Compound & System & Functional & Remark & log10(net TOF / s⁻¹) at 150 °C, without competing reactions & log10(net TOF / s⁻¹) at 250 °C, without competing reactions & log10(net TOF / s⁻¹) at 350 °C, without competing reactions & log10(net TOF / s⁻¹) at 450 °C, without competing reactions \\
\hline
amorphous HfO2 with 6.7 OH per nm² & reaction Si2H6 → SiH3* + SiH3*, 1.19 nm² cell, gas at 10 Pa & transition-state theory on HSE06-D3(BJ)//r²SCAN+rVV10 & r2SCAN+rVV10 missed its lab check on sticking probabilities; one patch of a glass that a learned potential made; other bonds change too; the product can fall back, so it assumes a further step that takes 1 s; with estimated vibrations & -4.5 & -6.2 & -7.4 & -8.2 \\